Cm₂MoN₄ in Fddd | r²SCAN | electron density of states mass 0.43 m_e | effective density of conduction states at 300 K 7e+18 per cm³ | distance to the next conduction band of its spin 0.94 eV | hole mass 1.8 m_e | hole density of states mass 3.5 m_e | effective density of valence states at 300 K 1.6e+20 per cm³
CsZnRuF₆ in Imma | r²SCAN | electron density of states mass 28 m_e | effective density of conduction states at 300 K 3.7e+21 per cm³ | distance to the next conduction band of its spin 1.08 eV | hole mass 7.2 m_e | hole density of states mass 13 m_e | effective density of valence states at 300 K 1.2e+21 per cm³
K2Cu3As4O12 in C2/m | r²SCAN | electron density of states mass 6.3 m_e | effective density of conduction states at 300 K 4e+20 per cm³ | distance to the next conduction band of its spin 0.16 eV | hole mass 4.6 m_e | hole density of states mass 7.5 m_e | effective density of valence states at 300 K 5.2e+20 per cm³
thallium tetrafluoroaluminate in P4/mmm | r²SCAN | electron density of states mass 1.3 m_e | effective density of conduction states at 300 K 3.5e+19 per cm³ | distance to the next conduction band 2.34 eV | hole mass 1.4 m_e | hole density of states mass 3.3 m_e | effective density of valence states at 300 K 1.5e+20 per cm³
Rb2InP in Amm2 | r2SCAN+rVV10 | electron density of states mass 2.1 m_e | effective density of conduction states at 300 K 7.5e+19 per cm³ | distance to the next conduction band 1.94 eV | hole mass 0.88 m_e | hole density of states mass 1.9 m_e | effective density of valence states at 300 K 6.6e+19 per cm³
Na₅AuO₂Se in P4/mmm | r²SCAN | electron density of states mass 1.6 m_e | effective density of conduction states at 300 K 5e+19 per cm³ | distance to the next conduction band 1.98 eV | hole mass 2.1 m_e | hole density of states mass 3.4 m_e | effective density of valence states at 300 K 1.6e+20 per cm³
Li4GeIrO6 in C2 | r²SCAN | electron density of states mass 19 m_e | effective density of conduction states at 300 K 2.1e+21 per cm³ | distance to the next conduction band of its spin 2.83 eV | hole mass 3.5 m_e | hole density of states mass 3.4 m_e | effective density of valence states at 300 K 1.6e+20 per cm³
Li₂YScPd₂Sn₂ in P4̄m2 | r²SCAN | electron density of states mass 1.1 m_e | effective density of conduction states at 300 K 3e+19 per cm³ | distance to the next conduction band 0.00 eV | hole mass 0.31 m_e | hole density of states mass 1.5 m_e | effective density of valence states at 300 K 4.6e+19 per cm³